First-principles data

crystal, symmetry, system, method, calculated smallest direct gap [eV]
MgCdZnSe3 (magnesium cadmium zinc selenide), "P3m1, trigonal", "(11-20) surface plane, 6.2 Å slab", HSE, 2.878
Cu2CdGeS3Te(010) surface, "Cm, monoclinic", 7.9 Å slab, HSE, 2.418